At the r2SCAN ΔSCF level, Sc_Al-Si_Al in 2H-AlN (charge -1, atom: Sc with 4 N at 2.05 to 2.16 Å and 1 Si at 2.59 Å, part of the defect) (remark: such values missed their lab check, which had only other elements) shows a ΔE_B(Sc 2p) relative to Sc_Al (q = 0) of -1.69 eV, an initial-state contribution to the Sc 2p core-level shift relative to substitutional Sc on the Al site in charge state 0 of -1.25 eV and a core-hole screening contribution to the Sc 2p binding-energy shift with respect to substitutional Sc_Al with charge 0 of -0.44 eV. At the r2SCAN ΔSCF level, a vacancy of O next to interstitial H in cubic Sc2O3 (space group Ia-3) (charge -1, atom: Sc with 1 H at 2.01 Å and 5 O at 2.08 to 2.23 Å, 2.0 Å from the defect) (remark: such values missed their lab check, which had only other elements) shows a Sc 2p core-level shift relative to the same site in the perfect crystal of -1.86 eV, a Sc 2p core-level binding energy shift relative to the average over Sc sites in the perfect crystal of -1.89 eV, an initial-state contribution to the Sc 2p core-level shift relative to the same site in the perfect crystal of -0.75 eV and a final-state relaxation contribution to the Sc 2p BE shift from the perfect-lattice value at the same site of -1.11 eV. According to HSE06 ΔSCF on r2SCAN geometries, Sc_Ga-Si_Ga in α-GaN (charge +1, atom: Sc with 4 N at 2.04 to 2.12 Å, part of the defect) (remark: such values missed their lab check, which had only other elements) has a ΔE_B(Sc 2p) relative to Sc_Ga (q = 0) of 0.57 eV. At the r2SCAN ΔSCF level, N_C-Sc_Si in 4H-SiC (space group P63mc) (4H polytype, charge 0, on the C site with 4 Si at 1.88 to 1.90 Å and the Si site with 4 C at 1.88 to 1.89 Å, atom: Sc with 3 C at 2.10 to 2.14 Å and 1 N at 2.11 Å, part of the defect) (remark: such values missed their lab check, which had only other elements) shows a ΔE_B(Sc 2p) relative to Sc_Si (q = -1) of 0.93 eV, an initial-state contribution to the Sc 2p core-level shift relative to substitutional Sc on the Si site in charge state -1 of 0.92 eV and a core-hole screening contribution to the Sc 2p binding-energy shift with respect to substitutional Sc_Si with charge -1 of 0.01 eV.